Calculated properties

* Ca₃NBi (Pm-3m), lattice fixed to that of Sr₃NBi: GGA-PBEsol calculated energy gap 0.18 eV
* VGeO₄ (I4₁md): GGA-PBEsol calculated energy gap 0.00 eV